Task: estimate the r2SCAN ΔSCF on r2SCAN+rVV10 geometries result for an O atom (in AlCl3HHfO2; bonded to Al and Hf) of the adsorbed product of the step Al-O-H* + HfCl4 → Al-O-HfCl3* + HCl (earlier: AlMe3 monomer binds at O-H and loses Me as CH4, then H2O replaces the grafted group's Me with OH, releasing CH4 (twice)) on (101) surface of α-cristobalite SiO2 with a single-silanol density of 4.9 nm⁻² (coverage 0.61 per nm²) (remark: its lab check passed, but had no case like this; the product may have lower forms).
Answer: O 1s core ionization energy (relative to the vacuum level of the surface with no adsorbate, calibrated using one experimental peak) 536.57 eV, E_B(O 1s) − E_B(substrate O 1s) -1.40 eV, O 1s CLS in the initial-state approximation, relative to the substrate peak -0.66 eV and final-state (screening) contribution to the O 1s binding energy shift from the substrate line -0.74 eV